Computed values

Compound	System	Functional	Remark	Infrared intensity (per cell, field normal to the surface) [km/mol]
amorphous SiO₂ with a surface OH density of 4.1 nm⁻²	band of the rock of CH2 bonded to C and N (mixed with the rock of CH3 bonded to C; the lower in wavenumber of 2 such; 2 modes per cell) at the reacting site before the step O-H* + (O)2Hf(NEtMe)2* → (O)3Hf(NEtMe)* + HNEtMe (earlier: Hf(NEtMe)4 binds at O-H and loses NEtMe as HNEtMe, then the grafted group loses NEtMe as HNEtMe to another O-H), computational cell 1.5 nm² in area	PBEsol	not checked against measurements; one small patch, and a learned potential made the glass	0.1